compound, symmetry, case, functional, remark, result
"Si(100)-(2×1), with one Cl on each dimer atom", -, "C atom (in CH3; bonded to 3 H, and to Si of the surface) of reacted Hf(MeCp)2Me(OMe) (split into C13H17ClHfO (with Cl from the slab, with no bond to the surface) and CH3 (on Si)), coverage 0.42 per nm²", r²SCAN on r²SCAN+rVV10 geometries, other products may be lower, "atoms-in-molecules (AIM) charge on C in the ground state -0.85 e; Q_Bader of C (final state, incl. core-hole charge) -1.44 e; increase in the adsorbate's Bader electron population with the core hole (an overestimate of the charge transfer) 0.29"
AlN(000-1):H, -, "reaction GaCH3(g) + H* → GaH(CH3)* (insertion in a surface bond) at a surface N atom, H coverage of 3/4 monolayer, surface supercell of 1.00 nm²", r²SCAN+rVV10, not checked against measurements, activation barrier relative to the adsorbed state 1.06 eV; saddle-point energy relative to the separated reactants -0.22 eV; energy barrier of the reverse step 1.40 eV
adsorbate-free Ir(111) surface, -, "ordered monolayer of the amine C18H39N (R-NH2 → RNH2*, R = octadecyl), packing density 4.49 molecules/nm², 2 per supercell", BEEF-vdW on rev-vdW-DF2 geometries, this kind of calculation missed its lab check; such changes were mostly too negative, coating-induced work function change -3.38 eV
"SiClCH3* → CH3* + SiCl* on the Si/Ti-terminated C54-TiSi2(131) surface, indexed with a < b < c", -, -, harmonic transition-state theory on RPBE//rev-vdW-DF2, -, log10(k_f/s⁻¹) at 200 °C -3.9; log10(k_f/s⁻¹) at 300 °C -1.1; log10(k_f/s⁻¹) at 400 °C 0.9; log10 of the reverse reaction rate per site in s⁻¹ at unit coverages and 300 °C 0.3
α-quartz SiO2, -, "complex formed by an interstitial Cu atom and Ge at the Si position, charge +1, atom: Ge with 4 O at 1.71 to 1.79 Å, part of the defect", PBEsol ΔSCF on r²SCAN geometries, such values missed their lab check, Ge 2p core-level shift with respect to Ge_Si in the 0 charge state 1.15 eV
MgZnSe2, "P-4m2, No. 115", "interstitial As atom, chemically ordered alloy", r²SCAN+rVV10, the guest may have taken a host atom's site, Bader charge of the As atom in charge state +3 0.59 e; Bader charge of the As atom in charge state +2 0.34 e
bare Cu(111) slab, -, "N atom (bonded to 3 C and Al) of intact adsorbed AlH3(NMe3), θ = 1.14 nm⁻²", r²SCAN ΔSCF on r²SCAN+rVV10 geometries, "its lab check passed, but had no case like this; at best metastable, as a reacted form is lower; the hole is probably overscreened in this small cell", "N 1s binding energy (referenced to the Fermi level, calibrated to one measured line) 401.43 eV"
BN, "F-43m, No. 216", "Cu at the B position, charge +1, spin 3/2, about Td symmetry, nucleus: B with 4 N at 1.54 to 1.57 Å, 2.61 Å from the atom with the most spin, mean of 12 alike", DD-PBE0 on HSE06 geometries, "the sign means little, as η is near 1", ¹¹B nuclear quadrupole coupling eQV_zz/h -0.27 MHz